Relaxed structures from a DFT study of Hf on La's site next to a vacancy of La in La2O3 (P-3m1); on the O site with 4 La at 2.37 to 2.45 Å

They can include metastable forms, forms that only their symmetry keeps from distorting, and reference structures, such as a clean host or a free molecule. Many lattices were held, and may come from another functional. Learned potentials proposed many of the starting structures, and made any amorphous part.

A supercell with the defect (1 Hf, 46 La and 72 O atoms, charge -2), relaxed in r2SCAN:
119
Lattice="0 13.6321 0 11.8057 -6.816 0 0 -6.816 -12.254" pbc="T T T"
O 7.825 -0.096 -12.16
O 0.02 0.031 -12.241
O 3.892 0.008 -12.225
O 1.701 3.382 -12.203
O 7.94 -6.896 -12.112
O 9.74 -3.495 -12.143
O 6.141 3.266 -12.076
La 6.041 -8.04 -10.778
La 9.892 -7.958 -10.772
La 7.888 -4.665 -10.769
La 7.864 2.19 -10.759
La 3.968 2.391 -10.84
La 1.995 5.811 -10.804
La 0.013 -4.53 -10.712
La 3.888 -4.488 -10.684
La 9.703 -1.236 -10.734
La 5.834 -1.14 -10.738
La 1.984 -0.977 -10.689
La 0.012 2.355 -10.749
O 5.835 -5.736 -10.155
O 3.959 4.659 -10.193
O 7.948 -9.156 -10.098
O 9.892 -5.713 -10.073
O 7.775 -2.375 -10.109
O 0.099 -2.238 -10.086
O 11.783 -2.152 -10.126
O 9.88 1.026 -10.141
O 5.848 1.11 -10.082
O 2.016 1.234 -10.074
O 3.848 -2.209 -10.044
O 1.955 -5.577 -9.924
O 9.822 -7.987 -8.371
O 7.893 -4.65 -8.363
O 1.974 5.775 -8.383
O 11.696 -11.358 -8.282
O 5.988 -7.968 -8.343
O 5.911 -1.182 -8.294
O 9.756 -1.196 -8.297
O 7.909 2.234 -8.307
O 3.973 2.416 -8.341
O 3.961 -4.476 -8.173
O 1.987 -1.014 -8.166
O 0.031 2.329 -8.209
La 5.889 1.125 -7.66
La 9.823 1.072 -7.654
La 0.047 4.635 -7.676
La 3.92 4.673 -7.697
La 5.906 -5.681 -7.643
La 9.876 -5.746 -7.649
La 7.82 -2.393 -7.633
La 0.002 -2.251 -7.623
La 2.065 1.262 -7.595
La 7.91 4.508 -7.639
La 1.928 8.047 -7.583
La 3.938 -2.203 -7.491
O 4.177 0.174 -6.299
O 6.16 -3.569 -6.2
O 1.715 -3.447 -6.231
O 11.74 -0.026 -6.162
O 2.04 3.792 -6.243
O 11.498 -6.99 -6.141
O 7.93 -6.88 -6.061
O 9.801 -3.459 -6.052
O 5.966 3.452 -6.054
O 3.984 6.809 -6.116
O 7.834 0.014 -6.015
O 9.788 3.449 -6.038
O 1.92 1.236 -5.025
O 3.933 -2.252 -4.761
La 11.746 -4.505 -4.695
La 1.938 -1.047 -4.688
La 3.929 2.358 -4.746
La 9.851 -7.966 -4.567
La 3.959 -4.561 -4.56
La 7.904 -4.567 -4.598
La 9.8 -1.134 -4.592
La 7.831 2.278 -4.559
La 11.758 2.314 -4.617
La 1.97 5.705 -4.62
La 5.94 5.677 -4.586
La 5.925 -1.073 -4.548
O 11.788 -2.265 -3.952
O 1.918 7.988 -4.013
O 9.898 -5.689 -3.865
O 7.863 -2.301 -3.923
O 9.803 1.136 -3.917
O 5.801 1.229 -3.907
O 3.95 4.579 -3.924
O 5.946 7.943 -3.942
O 0.073 11.381 -3.913
O 7.889 4.535 -3.829
O 1.79 -0.488 -2.42
O 3.526 2.164 -2.359
O 0.28 2.189 -2.285
O 6.018 -1.007 -2.172
O 11.768 2.346 -2.18
O 3.932 8.954 -2.241
O 7.94 -4.584 -2.114
O 9.837 -1.149 -2.132
O 7.777 2.224 -2.068
O 1.953 5.702 -2.148
O 5.887 5.676 -2.127
O 9.932 5.667 -1.969
La 0.237 11.471 -1.554
La 9.971 -5.645 -1.508
La 7.809 -2.277 -1.51
La 5.658 1.134 -1.546
La 9.832 1.152 -1.498
La 0.026 4.507 -1.53
La 3.895 4.518 -1.535
La 1.964 8.029 -1.525
La 5.879 7.985 -1.508
La 7.86 4.53 -1.45
Hf 1.948 1.239 -1.336
O 10.042 -3.492 -0.069
O 0.401 0.306 -0.1
O 3.452 0.527 -0.072
O 1.922 3.149 -0.137
O 5.657 3.394 -0.096
